Simulation summary

initially unpassivated platinum (111) surface with iodine adsorbed to an areal density of 1.2 atoms/nm², reaction HI(g) → I(surface) + 1/2 H2(g), surface unit cell of 0.80 nm²
functional: r2SCAN+rVV10
remark: this method missed its lab check; r2SCAN+rVV10's magnetism here may be an artefact
average ΔE of reaction over the coverage range from zero to the present coverage: -2.02 eV

the reactant complex of the gas-phase abstraction RhH(CO)4 + CH3 → Rh(CO)4 + CH4, doublet
functional: ωB97X-D3(BJ)
ΔS(298 K, 1 bar) relative to separated reactants: -78.1 J/(mol K)
total Hirshfeld charge of the reactant 1 fragment: -0.01 e
spin density summed over the first reactant's atoms: 0.04

single Zn adatom on suspended graphene with a tetravacancy made by removing one C atom and its three neighbours, each of its 6 edge atoms terminated by one H, at its adsorption site
functional: r2SCAN+rVV10
remark: this method missed its lab check
atom-to-midplane distance of the sheet: 3.20 angstrom

2×1-reconstructed (100) face of germanium with one hydrogen atom chemisorbed on every dimer atom, band of the antisymmetric C-H stretch of CH2 bonded to C and N (2 modes per cell) at the reacting site after the step Ge-H* + Hf(NEtMe)4 → Ge-Hf(NEtMe)3* + HNEtMe, 1.3 nm² supercell
functional: r2SCAN+rVV10
remark: the product may have lower forms
mean internuclear distance r of the bonds taking part in the stretch: 1.103 angstrom
longitudinal Cartesian force constant between the bonded atoms: 26.8 eV/Å²

zinc blende Ga0.75Sc0.25N with La on 2.08% of the cation sites, stress-free, one quasi-random Ga35Sc12LaN48 cell
functional: r2SCAN+rVV10
ECN of Ga: 4.0
average bond length of Ga: 1.962 angstrom
ECN of Sc: 4.0
average bond length of Sc: 2.070 angstrom
ECN of La: 4.0
average bond length of La: 2.308 angstrom

(0001) surface of 4H-SiC with every top-layer Si atom terminated by a single OH, surface Si atom (bonded to O and 2 C, and to F of the adsorbate; 1.4 Å below the adsorbate-free surface's top heavy atom) beside reacted F2 (split into F (on Si) and HF (with H from the slab, with no bond to the surface)), surface coverage 1.02 nm⁻²
functional: PBEsol ΔSCF on r2SCAN+rVV10 geometries
remark: an idealized termination; other products may be lower
Si 2p3/2 core ionization energy (relative to the vacuum level of the surface with no adsorbate, calibrated using one experimental peak): 106.17 eV
Si 2p3/2 binding energy shift relative to the substrate peak: 0.87 eV

Mo(110)-(2×1) with 0.5 ML of O in threefold hollow sites, O atom (bonded to Ru) of intact adsorbed RuO4, surface coverage 0.89 nm⁻²
functional: PBEsol ΔSCF on r2SCAN+rVV10 geometries
remark: its lab check passed, but had no case like this; partly dissociated, with a bond stretched by over 18%; at best metastable, as a reacted form is lower; a bond of the surface opens
O 1s BE (vs. E_F, one-point calibration to experiment): 530.60 eV

pair of neutral Cr and Ag atoms in vacuum, lowest potential curve found, separated-atom asymptote set to zero
functional: scalar-relativistic LDA
remark: not checked against measurements
interaction energy at a separation of 0.6 Å: 1009.3 eV
interaction energy at a separation of 0.7 Å: 558.4 eV
interaction energy at a separation of 0.8 Å: 324.9 eV
interaction energy at a separation of 0.9 Å: 197.8 eV
interaction energy at a separation of 1 Å: 124.1 eV
interaction energy at a separation of 1.1 Å: 79.04 eV